Simulation summary

Task: estimate the r2SCAN+rVV10 result for a free-standing (001) film of 6 cation layers cut from monoclinic (P21/c) HfO2 (with 1 H2O taken up on each face per 26 Å² cell) (remark: this method missed its lab check).
Answer: E_surf (mean of both faces, relative to the crystal and free H2O at 0 K) 0.63 J m⁻² and E_ads per H2O on the clean slab (negative if exothermic) -2.316 eV

Q: What does PBEsol on r2SCAN+rVV10 geometries give for an isolated slab with 8 metal-atom layers built from bulk ferroelectric Pca21 ZrO2 in the (110) orientation (polar c axis, -3% in-plane biaxial strain, unpassivated) (remark: not checked against measurements; it may have no barrier to the lower form; only metastable)?
A: The E_surf (mean of both faces, relative to the equally strained crystal) is 1.69 J m⁻², the energy relative to the unstrained bulk monoclinic (P21/c) phase is 579.7 meV per cation and the magnitude of the vacuum-level step across the film is 0.81 eV.

Q: What does one-shot HSE06 on r2SCAN+rVV10 orbitals and geometries give for a free-standing (011) slab of monoclinic (P21/c) Hf0.5Zr0.5O2 with 8 cation layers (Hf and Zr on alternating planes, each surface covered with 5 H2O per 38 Å² cell) (remark: the same calculation in r2SCAN+rVV10 missed its lab check)?
A: The E_surf (mean of both faces, relative to the crystal and free H2O at 0 K) is -0.59 J m⁻² and the E_ads per H2O on the clean slab (negative if exothermic) is -1.003 eV.